HgSb2O6 (space group P-31m)
functional: HSE
theoretical energy gap: 2.15 eV

NiPtGe (space group P-62m)
functional: r²SCAN
theoretical energy gap: 0.00 eV

monoclinic rubidium tantalate
functional: HSE
theoretical energy gap: 5.17 eV

K2NaTlV2O6F2 (space group P-3m1)
functional: r²SCAN
theoretical energy gap: 3.98 eV

Cs3BiCl6 (space group P21/c)
functional: HSE
theoretical energy gap: 5.06 eV

Tb2AlC2H (space group R-3m)
functional: r²SCAN
remark: 4f levels left out
theoretical energy gap: 0.00 eV

Bi2MoO6 (space group I-42m)
functional: r2SCAN+U
theoretical energy gap: 3.20 eV
experiment: Bi2MoO6 (Pca21): optical gap 2.66 eV (powder, diffuse reflectance Tauc plot)

K6CuBiO2 (space group Cmmm)
functional: r2SCAN+rVV10
theoretical energy gap: 1.06 eV